Simulation summary

Calculations on orthorhombic Sr5Nb5O17 in #58 with DFT (r2SCAN) yield a closest Nb–O contact distance of 1.83 Å and a closest Sr–O contact distance of 2.46 Å.